At the DFT (r2SCAN) level, Ga2Nb3Ta (Cmmm) shows a Ga 4p orbital occupancy per atom of 2.3 and a mean energy of the filled gallium 4p states measured from the Fermi level of -2.91 eV.
According to r2SCAN+U+rVV10, WP5O15 (P2_1/m) has a W 5d orbital occupancy per atom of 3.2, a DOS-weighted average of E − E_VBM over occupied W 5d states of -6.03 eV, a P 3p orbital occupancy per atom of 1.1, a DOS-weighted average of E − E_VBM over occupied P 3p states of -6.84 eV, an O 2p orbital occupancy per atom of 4.8 and a DOS-weighted average of E − E_VBM over occupied O 2p states of -4.60 eV.
According to DFT (r2SCAN), Ca3Pd2As4 (C2/m) has a DOS(EF) of 0.25 per eV per atom.
According to r2SCAN+U, V5O12 (P21/c) has a volume per atom of 15 Å³/atom.
According to DFT (r2SCAN), Ir5RhTi6 (C2/m) has a shortest Ti–Ir distance of 2.64 Å and a shortest Ti–Rh distance of 2.68 Å.
According to r2SCAN+U, NaTl2UCl6 (C2/m) has a splitting between the top valence band and the next same-spin band of 0.00 eV and an absolute VBM↑–VBM↓ separation of 2.88 eV.
At the r2SCAN+rVV10 level, SbAsTe3 (Pnma) shows an elastic stiffness C44 of 5.2 GPa, an elastic stiffness C55 of 14.9 GPa and an elastic stiffness C66 of 15.5 GPa.
According to r2SCAN shifted to the HSE06 gap, Na5CuO5C (Pmm2) has an E_onset (direct absorption, α = 1/μm) of 3.79 eV, a calculated energy difference ΔE (absorption onset minus band gap) of 0.54 eV, an E_onset (direct absorption, α = 10/μm) of 4.90 eV, an absorption coefficient at 589 nm from direct transitions of 0.00 per μm and an ideal solar cell efficiency η (thickness L = 0.5 μm, direct absorption) of 0.5 %.